First-principles data

We ran r²SCAN+rVV10 on wolframite indium tantalate (P2/c, #13) and found that its net magnetic moment μ is 0.00 Bohr magnetons per atom. When orthorhombic In₂SnO₅ (Pnma, #62) is calculated with DFT (r2SCAN), the net magnetic moment μ is 0.00 Bohr magnetons per atom. When cubic MoN₂ (molybdenum dinitride) (Fd-3m, #227) is calculated with DFT (r2SCAN), the net magnetic moment μ is 0.00 Bohr magnetons per atom. When rhombohedral GdCo₁₂B₆ (R-3m, #166) is calculated with DFT (r2SCAN), the net magnetic moment μ is 0.13 Bohr magnetons per atom. Experimentally, it has a saturation moment per atom of 0.0884 μB.